Calculated properties

K$_2$AsP$_2$ (space group No. 69)
functional: HSE
calculated band gap: 1.1 eV

AgAl$_3$P$_2$Te$_2$ (space group No. 115)
functional: HSE
calculated band gap: 1.2 eV

Pb$_2$(PO$_4$)I (space group No. 14)
functional: r²SCAN
calculated band gap: 3.3 eV

Sr$_{16}$Pd$_{19}$Zn$_{12}$B (space group No. 187), non-spin-polarized
functional: r²SCAN
calculated band gap: 0.0 eV

K$_8$Ag$_8$Bi$_7$GaCl$_{40}$ (space group No. 2), non-spin-polarized
functional: HSEsol
calculated band gap: 3.6 eV

PbLa$_2$Se$_4$ (space group No. 122)
functional: HSE
calculated band gap: 2.4 eV
measured: PbLa2Se4 (I-43d): band gap = 1.26 eV (p-type)

Bi$_3$InTe$_6$ (space group No. 8)
functional: HSE
calculated band gap: 0.7 eV

Y$_8$Al$_7$SbO$_{24}$ (space group No. 2)
functional: r²SCAN0
calculated band gap: 4.7 eV

Pb$_4$Hf$_3$TiO$_{12}$ (space group No. 6)
functional: HSE
calculated band gap: 3.9 eV

beta-TaON
functional: r²SCANh
calculated band gap: 3.1 eV
measured: band gap = 2.5 eV

GaSiSe$_3$ (space group No. 148)
functional: HSE
calculated band gap: 1.6 eV

As$_4$S$_4$ (space group No. 15)
functional: G0W0 with spin-orbit coupling
calculated band gap: 2.9 eV
measured: As4S4 (realgar, P21/c): band gap = 2.5 eV

BaGa$_2$I$_6$ (space group No. 84)
functional: HSE
calculated band gap: 3.3 eV

AgMgCdInTe$_4$ (space group No. 82)
functional: DD-RSH-CAM with spin-orbit coupling
calculated band gap: 1.8 eV

Th$_2$N$_2$Te (space group No. 139)
functional: HSE
calculated band gap: 2.3 eV

AgGaTeSe (space group No. 24)
functional: an optimally tuned hybrid with spin-orbit coupling
calculated band gap: 1.4 eV